PET-OMAD-S (machine-learned potential) run on InPd5 (Cmmm), +2.4% [010]/[100] shear strain finished: energy relative to the unstrained structure = 2.125 meV atom⁻¹, shear stress τ = 1.875 GPa
GFN1-xTB (tight binding) run on Sn4SiCGe4 (P1), (001)-plane biaxial strain: -0.5% finished: energy relative to the unstrained structure = 0.427 meV atom⁻¹, avg. in-plane stress (+ = tension) = -0.581 GPa
GGA-PBEsol run on LuYN2 (P-3m1), (0001)-plane biaxial strain: +2.4% finished: energy relative to the unstrained structure = 18.55 meV atom⁻¹, avg. in-plane stress (+ = tension) = 8.890 GPa
PET-OMat-S (machine-learned potential) run on FeB-type MnB (Pnma), -1.5% [010] uniaxial strain finished: energy relative to the unstrained structure = 2.465 meV atom⁻¹, stress along the uniaxial loading direction (positive for tension) = -5.721 GPa
r²SCAN run on InCs2F5 (P4/mmm), (001)-plane biaxial strain: -0.75% finished: energy relative to the unstrained structure = 0.683 meV atom⁻¹, avg. in-plane stress (+ = tension) = -0.264 GPa
r²SCAN run on Tl3AgNa2S6 (C2/m), biaxially strained by +2.25% in the (001) plane, cell otherwise fixed finished: energy relative to the unstrained structure = 8.192 meV atom⁻¹, avg. in-plane stress (+ = tension) = 2.537 GPa
r²SCAN run on HfOS (P213), -1.5% [001] uniaxial strain finished: energy relative to the unstrained structure = 1.838 meV atom⁻¹, stress along the uniaxial loading direction (positive for tension) = -2.551 GPa
r2SCAN+D3(BJ) run on C28H16N2 (C2/c), +2.4% [010]/[001] shear strain finished: energy relative to the unstrained structure = 0.055 meV atom⁻¹, shear stress τ = 0.021 GPa
MACE-MPA-0 (machine-learned potential) run on bcc Nb, biaxially strained by +1.6% in the (110) plane, cell otherwise fixed finished: energy relative to the unstrained structure = 8.814 meV atom⁻¹, avg. in-plane stress (+ = tension) = 4.646 GPa
SevenNet-l3i5 (machine-learned potential) run on Cr4Ta5 (I4/mmm), (110)-plane biaxial strain: -3% finished: energy relative to the unstrained structure = 19.51 meV atom⁻¹, avg. in-plane stress (+ = tension) = -7.409 GPa
rVV10 run on C4H6N4O3Se2 (P-1), (100)-plane biaxial strain: -0.8% finished: energy relative to the unstrained structure = 0.121 meV atom⁻¹, avg. in-plane stress (+ = tension) = -0.181 GPa
r²SCAN run on SnCaC2O6 (R-3), (0001)-plane biaxial strain: +1.5% finished: energy relative to the unstrained structure = 1.779 meV atom⁻¹, avg. in-plane stress (+ = tension) = 1.554 GPa
SevenNet-l3i5 (machine-learned potential) run on Mo4WAl (C2/m), -1% biaxial strain in the (001) plane finished: energy relative to the unstrained structure = 2.670 meV atom⁻¹, avg. in-plane stress (+ = tension) = -2.708 GPa
MACE-MPA-0 (machine-learned potential) run on Ni6CoFe (Cmcm), (010)-plane biaxial strain: +1% finished: energy relative to the unstrained structure = 1.886 meV atom⁻¹, avg. in-plane stress (+ = tension) = 2.653 GPa
AM05 run on BiAgSrBa (F-43m), (111)-plane biaxial strain: +1% finished: energy relative to the unstrained structure = 1.365 meV atom⁻¹, avg. in-plane stress (+ = tension) = 0.591 GPa
SevenNet-0 (machine-learned potential) run on VBiCl6 (R-3), +1% [0001] uniaxial strain finished: energy relative to the unstrained structure = 0.235 meV atom⁻¹, stress along the uniaxial loading direction (positive for tension) = 0.279 GPa
MACE-MPA-0 (machine-learned potential) run on Cu4ZnCdSi2S4Se4 (P1), -1% uniaxial strain along [010] finished: energy relative to the unstrained structure = 0.424 meV atom⁻¹, stress along the uniaxial loading direction (positive for tension) = -0.646 GPa
rev-vdW-DF2 run on SnGeSSe3 (P21/m), biaxially strained by +4.5% in the (100) plane, cell otherwise fixed finished: energy relative to the unstrained structure = 37.70 meV atom⁻¹, avg. in-plane stress (+ = tension) = 5.053 GPa
GGA-PBEsol run on Zn5Hg3S6Se2 (P3m1), (0001)-plane biaxial strain: +1.6% finished: energy relative to the unstrained structure = 3.497 meV atom⁻¹, avg. in-plane stress (+ = tension) = 1.651 GPa
r²SCAN run on Zn5Cd3S6Te2 (P3m1), (0001)-plane biaxial strain: +0.8% finished: energy relative to the unstrained structure = 1.068 meV atom⁻¹, avg. in-plane stress (+ = tension) = 0.883 GPa
SevenNet-0 (machine-learned potential) run on Sn2LaCsO6 (P4/mmm), -0.5% [001] uniaxial strain finished: energy relative to the unstrained structure = 0.233 meV atom⁻¹, stress along the uniaxial loading direction (positive for tension) = -1.044 GPa
MEAM (force field) run on Cu3Pd5 (P4/mmm), +0.75% [100]/[001] shear strain finished: energy relative to the unstrained structure = 0.186 meV atom⁻¹, shear stress τ = 0.603 GPa
r²SCAN run on Al3PdRh2Hf3 (P-62m), (0001)-plane biaxial strain: -3% (remark: doubtful) finished: energy relative to the unstrained structure = 14.94 meV atom⁻¹
MS0 run on AuCa2O2Cl (R-3m), biaxially strained by +2% in the (0001) plane, cell otherwise fixed finished: energy relative to the unstrained structure = 6.348 meV atom⁻¹, avg. in-plane stress (+ = tension) = 2.776 GPa